Computed values

OSG (SiCOH) with one methyl group per three Si atoms (modeled as Si30C10O55H30), one He atom, in the limiting constriction of one cell, whose centre lies 2.08 Å from the nearest atom of the undistorted network, shortest contact 2.19 Å for He···H by rev-vdW-DF2 on r2SCAN+rVV10 geometries (remark: not checked against measurements; the glass is a bond-switching model) => E_TS − E_gas for permeation (TS: highest point of the easiest path through the glass, gas: free-gas reference state) 0.03 eV, E_a for diffusion (highest transition state on the easiest route through the glass vs. the most stable site) 0.08 eV
glassy SiO2 of low density, one Kr atom by rev-vdW-DF2 on r2SCAN+rVV10 geometries (remark: not checked against measurements; the glass is a bond-switching model) => median permeation activation energy E_P (5 cells, maximum along the most favorable pathway through the glass, measured from the free gas) 0.23 eV, median diffusion activation energy E_D (5 cells, maximum along the most favourable pathway through the glass, measured from the most stable site) 0.51 eV